First-principles data

Rb₂KHfOF₅ (I4mm) by r²SCAN => effective mass of electrons 0.53 mₑ
Sr5Al5Sb (P-6m2) by r²SCAN => worst-axis resistivity scaling figure of merit ρ_0 × λ 430 ×10⁻¹⁶ Ω m²
TaRh₃Zn₂ (P4/mmm) by r²SCAN => σ_abs/V for a small spherical nanoparticle in water at λ = 400–700 nm 12 μm²/μm³, σ_abs/V for a small spherical nanoparticle in water at λ = 700–1350 nm 4.9 μm²/μm³
CaU2Si2O10(OH)2·5H2O (P21) by r²SCAN => effective mass of electrons 44.00 mₑ
RhCuAgZn (F-43m) by r²SCAN => DOS at the Fermi level 0.23 per eV per atom
Ca₂Fe₃O₈ (P-1) by r2SCAN+U => volume 12 Å3/atom
PdIrTe₄ (P2/m) by r2SCAN+rVV10 => B_0 60 GPa
Tl₂UGeTe₄ (P2/m) by r2SCAN+rVV10 => shortest Ge–Te bond length 3.01 Å, shortest U–Te bond length 3.02 Å, shortest Tl–Te bond length 3.40 Å
Ba₂BiMnS₅ (Cmc2₁) by r2SCAN+rVV10 => a-axis hole mass m_h,a 4.7 mₑ, b-axis hole mass m_h,b 10 mₑ, hole effective mass along c 23 mₑ
ScNbMn4 (R3m) by r²SCAN => bare conduction-electron plasma energy E_p 3.02 eV, lowest plasmon energy ħω_pl 16.28 eV, percentage of solar radiation absorbed by an opaque slab 44 %, VLT (10 nm film) 20 %, hyperbolic spectral bandwidth Δ(ħω) 0.00 eV, mean imaginary part of the interband dielectric function from 800 to 2500 nm 33
Ba2PdGa3 (Fmmm) by r²SCAN => σ_abs/V for a small spherical nanoparticle in water at λ = 400–700 nm 31 μm²/μm³, σ_abs/V for a small spherical nanoparticle in water at λ = 700–1350 nm 4.9 μm²/μm³
MnTeCl₆ (C2/m) by r2SCAN+U+rVV10 shifted to the HSE06 gap => static refractive index n(0) 2.10, clamped-ion dielectric permittivity ε(∞) 4.42, real refractive index (589 nm) 2.23, static electronic birefringence 0.145, optical anisotropy Δn (589 nm) 0.151, Abbe no. 11
Sr₂Ag₄InBi₃ (P-4m2) by r2SCAN+rVV10 => perceptual lightness L* 70, CIELAB a* 2, CIELAB b* 0.00, C* 2
Mg2ZnAl3 (R-3m) by r²SCAN => mean Bader basin volume V_Bader of Mg 7.0 Å^3, mean Bader basin volume V_Bader of Zn 24.3 Å^3, mean Bader basin volume V_Bader of Al 23.0 Å^3
TaV₄Sb₄ (I4/m) by r²SCAN (remark: metallic, and in good metals electrons carry most of the heat) => K/G 1.15, speed of sound (longitudinal) 3.80 km/s, shear wave velocity 2.41 km/s, average sound velocity 2.65 km/s, Debye temperature 291 K, amorphous limit of the lattice thermal conductivity 0.65 W/m·K
ZnGa₃ON₃ (P1) by r²SCAN => ΔE_f -0.8 eV atom⁻¹
CoS (P4/nmm) by r2SCAN+rVV10 => hyperbolic spectral bandwidth Δ(ħω) 1.06 eV, mean imaginary part of the interband dielectric function from 800 to 2500 nm 9.2
RbNaCdSe₂ (P3m1) by HSE => calculated direct gap E_g^dir 1.64 eV, calculated electronic band gap E_g with SOC included 1.51 eV, calculated smallest direct gap including spin–orbit coupling (SOC) 1.51 eV
Hf₃Pt₃Sb₄ (I-43d) by r²SCAN => mean Bader basin volume V_Bader of Hf 14.7 Å^3, mean Bader basin volume V_Bader of Pt 23.4 Å^3, mean Bader basin volume V_Bader of Sb 23.4 Å^3
Ti13Nb3 (Amm2) by r²SCAN => ΔE_f 0.1 eV atom⁻¹
Cu₂FeTi₃S₈ (R-3m) by r²SCAN => magnetic moment per atom 0.0 μB/atom
Li₂In₂SiSe₆ (Cc) by r2SCAN+rVV10 => B_0 28 GPa
Ca₂CuZn₃ (Fmmm) by r²SCAN => theoretical density 4.45 g/cc
Au₂NiAl (P4/mmm) by r²SCAN => DOS at the Fermi level 0.46 per eV per atom